intermetallic Mn2CoSn3 in #65, (001) surface, slab: large by learned potential, on a structure that it relaxed and DFT didn't => oxygen adsorption energy predicted by a machine-learning interatomic potential on a structure optimised by the potential rather than by DFT -0.41 eV
rhodium gallium germanide Rh4GaGe3 in #146, (02-21) surface by learned potential, on a structure that it relaxed and DFT didn't => oxygen adsorption energy predicted by a machine-learning interatomic potential on a structure optimised by the potential rather than by DFT 0.31 eV, adsorption energy of OH predicted by a machine-learned interatomic potential on its own optimized structure, with no DFT optimization -0.28 eV, E_ads(O) − E_ads(OH) (ML potential energies and geometry, not DFT-relaxed) 0.59 eV
tricobalt phosphide in #82, (110) surface, slab: large by learned potential, on a structure that it relaxed and DFT didn't => oxygen adsorption energy predicted by a machine-learning interatomic potential on a structure optimised by the potential rather than by DFT 0.79 eV
orthorhombic dicobalt silicide, (013) surface, slab: large by learned potential, on a structure that it relaxed and DFT didn't => oxygen adsorption energy predicted by a machine-learning interatomic potential on a structure optimised by the potential rather than by DFT -0.50 eV